Computed values

Within HSEsol, LiNi₂Sb (space group Fm3̄m) is found to have a calculated bandgap energy of 0.00 eV.
Within HSE06, LiZn₂InO₄ (space group I4/mmm) is found to have a calculated bandgap energy of 2.83 eV.